Simulation summary

At the HSE06 on r2SCAN geometries level, an O atom (bonded to 2 In and 2 Zn; 3.52 Å from the defect) at an O vacancy holding one H (charge +1; as H on metal; the missing O was bonded to 2 In, 1 Ga and 1 Zn; nearest metals Ga at 1.7 Å, In at 2.4 Å, Zn at 2.6 Å, In at 2.8 Å and Zn at 3.2 Å) in amorphous InGaZnO4 (remark: such values missed their lab check; a learned potential made the glass) shows a quadrupole coupling C_Q of ¹⁷O of -3.31 MHz.